Calculated properties

orthorhombic ordered VMo₀.₂₅W₀.₇₅ in #69 was studied in DFT (r2SCAN), where its average nearest-neighbor distance around W (CN = 8) equals 2.665 Å.
Within hybrid DFT (HSE06), trigonal CdSiTeO₆ in #149 is found to have a theoretical min. direct gap of 4.900 eV.